First-principles data

compound  space group  system  method  remark  result
Zr2Si  No. 140  -  HSE06 hybrid DFT  -  density of states within about 0.4 eV of the Fermi level 0.379 states/eV per atom
Si2GeSn  No. 44  Sb_Sn center, on 1 of 8 sublattice sites  vdW-DF2  -  density of states within about 0.4 eV of the Fermi level 0.186 states/eV per atom
C49-TiSi2  -  V_Si^{0} center (8-fold site), calculated in a cell of 30 atoms  r2SCAN meta-GGA  -  density of states within about 0.4 eV of the Fermi level 0.310 states/eV per atom
AuCuSi2  No. 10  Si_Au^{0} center, calculated in a cell of 32 atoms  HISS  -  density of states within about 0.4 eV of the Fermi level 0.168 states/eV per atom
MoFe4  No. 2  -  r2SCAN+rVV10  doubtful  density of states within about 0.4 eV of the Fermi level 0.589 states/eV per atom; spin polarisation near the Fermi level -3.60 %; largest spin moment on one atom 2.574 μB
Ru2Co5Cu5  P3m1  -  DFT (PBEsol)  -  density of states within about 0.4 eV of the Fermi level 0.878 states/eV per atom; spin polarisation near the Fermi level -19.52 %; largest spin moment on one atom 1.673 μB
TaMo3Se4Te4  No. 8  O_i^{0} center, calculated in a cell of 24 atoms  HSE06 hybrid DFT  -  density of states within about 0.4 eV of the Fermi level 0.176 states/eV per atom
Sc6CoTe2  No. 189  Co_i^{0} center, calculated in a cell of 27 atoms  HSE12s  -  density of states within about 0.4 eV of the Fermi level 0.595 states/eV per atom
YCo3Ga2  P6/mmm  -  WC  -  density of states within about 0.4 eV of the Fermi level 0.998 states/eV per atom; spin polarisation near the Fermi level -42.09 %; largest spin moment on one atom 1.224 μB
YSi3  No. 139  In_Y center (17-fold site), on 1 of 8 sublattice sites  OFR2  -  density of states within about 0.4 eV of the Fermi level 0.352 states/eV per atom
Ru5Si3  Pbam  -  AM05  -  density of states within about 0.4 eV of the Fermi level 0.802 states/eV per atom
AuNi3In  No. 12  -  r2SCAN meta-GGA  -  density of states within about 0.4 eV of the Fermi level 0.974 states/eV per atom